Simulation summary

orthorhombic Li2Fe2Mo3O12 (Pbcn, orthorhombic); r2SCAN+U; density-of-states mass of conduction electrons 11 m₀; effective conduction band density of states (300 K) 8.6e+20 cm⁻³; energy separation to the next conduction band of the same spin 0.00 eV; m_dh* 23 m₀; effective valence band density of states (300 K) 2.8e+21 cm⁻³; separation of the two highest valence bands in the VBM spin channel 0.00 eV
ScNbIr2Bi2 (Pmn21); DFT (r2SCAN); density-of-states mass of conduction electrons 0.29 m₀; effective conduction band density of states (300 K) 3.9e+18 cm⁻³; energy offset of the second conduction band from the first 0.08 eV; effective hole mass 0.54 m₀; m_dh* 1.3 m₀; effective valence band density of states (300 K) 3.6e+19 cm⁻³
monoclinic PuH2Cl6 (C2/c, monoclinic); r2SCAN+rVV10; density-of-states mass of conduction electrons 9.9 m₀; effective conduction band density of states (300 K) 7.8e+20 cm⁻³; energy separation to the next conduction band of the same spin 0.00 eV; energy offset to the CBM of the other spin channel 1.13 eV; effective hole mass 14 m₀; m_dh* 8.0 m₀
trigonal Cs3Ag2UBr9 (P-3m1, trigonal); r2SCAN+U; density-of-states mass of conduction electrons 8.3 m₀; effective conduction band density of states (300 K) 6e+20 cm⁻³; energy separation to the next conduction band of the same spin 0.00 eV; effective hole mass 2.8 m₀; m_dh* 3.8 m₀; effective valence band density of states (300 K) 1.9e+20 cm⁻³
triclinic Zr2ON2 (P1, triclinic); DFT (r2SCAN); density-of-states mass of conduction electrons 0.72 m₀; effective conduction band density of states (300 K) 1.5e+19 cm⁻³; energy offset of the second conduction band from the first 0.54 eV; effective hole mass 1.6 m₀; m_dh* 2.5 m₀; effective valence band density of states (300 K) 1e+20 cm⁻³
AuSe6Cl2 (P-1); r2SCAN+rVV10; density-of-states mass of conduction electrons 4.2 m₀; effective conduction band density of states (300 K) 2.1e+20 cm⁻³; energy separation to the next conduction band of the same spin 0.72 eV; effective hole mass 3.5 m₀; m_dh* 6.8 m₀; effective valence band density of states (300 K) 4.5e+20 cm⁻³
rhombohedral Li3Sc3USe8 (R-3m, rhombohedral); DFT (r2SCAN); density-of-states mass of conduction electrons 3.8 m₀; effective conduction band density of states (300 K) 1.9e+20 cm⁻³; energy separation to the next conduction band of the same spin 0.29 eV; effective hole mass 0.91 m₀; m_dh* 1.5 m₀; effective valence band density of states (300 K) 4.6e+19 cm⁻³
monoclinic CsHICl (Pm, monoclinic); r2SCAN+rVV10; density-of-states mass of conduction electrons 0.50 m₀; effective conduction band density of states (300 K) 9e+18 cm⁻³; energy offset of the second conduction band from the first 0.44 eV; effective hole mass 1.7 m₀; m_dh* 4.2 m₀; effective valence band density of states (300 K) 2.1e+20 cm⁻³
orthorhombic Na3Sr2EuSb2As (Amm2, orthorhombic); r2SCAN+rVV10; density-of-states mass of conduction electrons 0.31 m₀; effective conduction band density of states (300 K) 4.4e+18 cm⁻³; energy separation to the next conduction band of the same spin 0.31 eV; energy offset to the CBM of the other spin channel 0.26 eV; effective hole mass 9.2 m₀; m_dh* 5.7 m₀
C32H34B2N4O4 (P-1); r2SCAN+rVV10; density-of-states mass of conduction electrons 6.3 m₀; effective conduction band density of states (300 K) 4e+20 cm⁻³; energy offset of the second conduction band from the first 1.97 eV; effective hole mass 7.8 m₀; m_dh* 6.8 m₀; effective valence band density of states (300 K) 4.5e+20 cm⁻³
SrLuCuSeS2 (Cmcm); DFT (r2SCAN); density-of-states mass of conduction electrons 0.75 m₀; effective conduction band density of states (300 K) 1.6e+19 cm⁻³; energy offset of the second conduction band from the first 0.44 eV; effective hole mass 0.92 m₀; m_dh* 1.3 m₀; effective valence band density of states (300 K) 3.7e+19 cm⁻³
trigonal Fr3LaBi2O6 (P-3m1, trigonal); r2SCAN+rVV10; density-of-states mass of conduction electrons 5.4 m₀; effective conduction band density of states (300 K) 3.2e+20 cm⁻³; energy offset of the second conduction band from the first 0.00 eV; effective hole mass 1.8 m₀; m_dh* 4.2 m₀; effective valence band density of states (300 K) 2.2e+20 cm⁻³
TlCdMnCl5 (C2/c); r2SCAN+U+rVV10; density-of-states mass of conduction electrons 2.4 m₀; effective conduction band density of states (300 K) 9.1e+19 cm⁻³; energy separation to the next conduction band of the same spin 0.16 eV; effective hole mass 3.5 m₀; m_dh* 4.8 m₀; effective valence band density of states (300 K) 2.6e+20 cm⁻³
type K Eu2Si2O7; DFT (r2SCAN); density-of-states mass of conduction electrons 20 m₀; effective conduction band density of states (300 K) 2.2e+21 cm⁻³; energy separation to the next conduction band of the same spin 0.00 eV; energy offset to the CBM of the other spin channel 3.93 eV; effective hole mass 4.5 m₀; m_dh* 3.1 m₀
Mn(NH2)2F2 (C2/m); r2SCAN+rVV10; density-of-states mass of conduction electrons 5.8 m₀; effective conduction band density of states (300 K) 3.5e+20 cm⁻³; energy separation to the next conduction band of the same spin 0.21 eV; effective hole mass 1.3 m₀; m_dh* 6.6 m₀; effective valence band density of states (300 K) 4.3e+20 cm⁻³
monoclinic SrC2 (C2/m, monoclinic); DFT (r2SCAN); density-of-states mass of conduction electrons 1.0 m₀; effective conduction band density of states (300 K) 2.5e+19 cm⁻³; energy offset of the second conduction band from the first 2.27 eV; effective hole mass 6.4 m₀; m_dh* 12 m₀; effective valence band density of states (300 K) 1e+21 cm⁻³